{"formula": "AsP5", "sg": "Cm", "case": "O substitutional on P (O_P), 2a (0.26, 0, 0.14)", "xc": "DFT-HSE06", "remark": "further charges may be stable", "(0/−1) level relative to the valence band maximum [eV]": 0.12, "(0/−1) level's depth below the conduction band minimum [eV]": 0.65}
{"formula": "beta-silicon triboride", "case": "In substitutional on Si (In_Si), 8h position, fractional coordinates 0, 0.15, 0.0", "xc": "DFT-HSE06", "(+1/0) level relative to the valence band maximum [eV]": 0.58, "(+1/0) level's depth below the conduction band minimum [eV]": 1.60, "(0/−1) level relative to the valence band maximum [eV]": 1.31, "(0/−1) level's depth below the conduction band minimum [eV]": 0.87}
{"formula": "rhombohedral perovskite lanthanum aluminate", "case": "F-Hf pair (F_O–Hf_Al)", "xc": "DFT-HSE06", "(+2/+1) level relative to the valence band maximum [eV]": 5.32, "(+2/+1) level's depth below the conduction band minimum [eV]": 0.14}
{"formula": "Ba2ZnSi2O7", "sg": "C2/c", "case": "O vacancy (V_O), frac. coords [0.2, 0.16, 0.76], Wyckoff symbol 8f", "xc": "DD-RSH-CAM", "remark": "further charges may be stable", "(+2/0) level relative to the valence band maximum [eV]": 4.53, "(+2/0) level's depth below the conduction band minimum [eV]": 3.55}
{"formula": "α-titanium nitride bromide", "case": "S substitutional on N (S_N)", "xc": "r2SCAN+rVV10 with HSE06 band edges", "remark": "further charges may be stable", "(+1/0) level relative to the valence band maximum [eV]": 1.59}
{"formula": "KLi4NbO5", "sg": "P-1", "case": "Nb-on-Li antisite (Nb_Li), Wyck. 2i, x/a = 0.39, y/b = 0.66, z/c = 0.11", "xc": "r2SCAN with HSE06 band edges", "remark": "further charges may be stable", "(+4/+3) level relative to the valence band maximum [eV]": 3.20, "(+4/+3) level's depth below the conduction band minimum [eV]": 2.39, "(+3/+1) level relative to the valence band maximum [eV]": 3.52, "(+3/+1) level's depth below the conduction band minimum [eV]": 2.08, "(+1/0) level relative to the valence band maximum [eV]": 4.11, "(+1/0) level's depth below the conduction band minimum [eV]": 1.48}
{"formula": "MgTi2O2(PO4)2", "sg": "P21/c", "case": "V on Mg's site", "xc": "r2SCAN with HSE06 band edges", "remark": "further charges may be stable", "(+3/+2) level relative to the valence band maximum [eV]": 1.12, "(+3/+2) level's depth below the conduction band minimum [eV]": 3.94, "(+2/+1) level relative to the valence band maximum [eV]": 2.36, "(+2/+1) level's depth below the conduction band minimum [eV]": 2.70, "(+1/0) level relative to the valence band maximum [eV]": 3.60, "(+1/0) level's depth below the conduction band minimum [eV]": 1.47}
{"formula": "AgCu2AsS4", "sg": "I-42m", "case": "Mo substitutional on As (Mo_As)", "xc": "DFT-HSE06", "(+1/0) level relative to the valence band maximum [eV]": 0.51, "(+1/0) level's depth below the conduction band minimum [eV]": 0.69, "(0/−1) level relative to the valence band maximum [eV]": 0.89, "(0/−1) level's depth below the conduction band minimum [eV]": 0.31}
{"formula": "Rb2Zn2AsP", "sg": "P-6m2", "case": "C substitutional on P (C_P)", "xc": "DFT-HSE06", "remark": "further charges may be stable", "(0/−1) level relative to the valence band maximum [eV]": 0.15, "(0/−1) level's depth below the conduction band minimum [eV]": 1.03}
{"formula": "altaite (lead telluride)", "case": "F substitutional on Te (F_Te)", "xc": "DFT-HSE06", "remark": "further charges may be stable", "(+1/−1) level relative to the valence band maximum [eV]": 1.07, "(+1/−1) level's depth below the conduction band minimum [eV]": 0.08}
{"formula": "Ca3SbBO3", "sg": "P63/mmc", "case": "B vacancy (V_B)", "xc": "DFT-HSE06", "(−1/−2) level relative to the valence band maximum [eV]": 0.86, "(−1/−2) level's depth below the conduction band minimum [eV]": 2.04}
{"formula": "beta-mercury sulfide", "case": "Li substitutional on Hg (Li_Hg)", "xc": "DFT-HSE06", "remark": "further charges may be stable", "(+1/−1) level relative to the valence band maximum [eV]": 0.12, "(+1/−1) level's depth below the conduction band minimum [eV]": 0.27}